With r2SCAN+rVV10, we obtain for the tetragonal SrLiN (1 0 0) surface [P42/mmc] a γ_surf of 0.95 J/m2.

With DFT (r2SCAN), we obtain for CdGe2O5 [P-1] an a-axis lattice thermal conductivity at 300 K (r2SCAN, phonon BTE) of 3.95 W/m-K, a component of the lattice thermal conductivity tensor along b at 300 K (DFT-r2SCAN, BTE) of 3.58 W/m-K, a phonon thermal conductivity along the c axis at 300 K from r2SCAN Boltzmann transport calculations of 3.95 W/m-K, a Λ50 at 300 K (phonon BTE, r2SCAN) of 17.5 nm, an isotopically pure average lattice thermal conductivity at 300 K (r2SCAN, BTE) of 4.00 W/m-K and a fractional four-phonon contribution to the inverse lifetime of heat-carrying phonons at 300 K from Boltzmann transport theory at the r2SCAN level of 12.9 %.